Within RPBE, α-pentatantalum trisilicide is found to have an adsorption energy of H by RPBE of -1.02 eV.
Within RPBE, a (011)-oriented NiCuSb2 surface (Pmma, #51) (slab: large) is found to have an adsorption energy of H by RPBE of -0.061 eV.
a (0001)-oriented BaIr surface (R-3m, #166) (slab: large) was studied in RPBE, where its adsorption energy of H by RPBE equals -0.34 eV, its adsorption energy of CO by RPBE equals -0.43 eV and its adsorption energy of H less that of CO by RPBE equals 0.09 eV.
Y4Ge3 (I-43d, #220) was studied in RPBE (remark: −0.78 eV and −0.92 eV on other faces), where its adsorption energy of H by RPBE equals -0.52 eV.
a (11-20)-oriented CdAlBiTe surface (R3m, #160) was studied in RPBE, where its adsorption energy of H by RPBE equals 0.47 eV.
La8P4Se3 (C2/m, #12) was studied in RPBE, where its adsorption energy of H by RPBE equals -0.71 eV.
a (103)-oriented ScZr2N2 surface (Immm, #71) was studied in RPBE, where its adsorption energy of H by RPBE equals -0.713 eV.
a (010)-oriented ScSe2S surface (Cmcm, #63) was studied in RPBE, where its adsorption energy of H by RPBE equals 1.48 eV.